* BaFeO2 (space group P3121), u: 4.9, double counting: following, bands: pbesol, kelvin: 600: PBEsol+DMFT at 600 K with U = 4.9 eV spectral weight on magnetic ions normalised to the total at the poorer edge of the DMFT energy gap, assigned 0 if there is no gap or a broad band sets it 51 %
* Ti6Ge5 (space group Ibam): PBEsol+DMFT at 600 K with a fixed double counting spectral weight on magnetic ions normalised to the total at the poorer edge of the DMFT energy gap, assigned 0 if there is no gap or a broad band sets it 0.00 %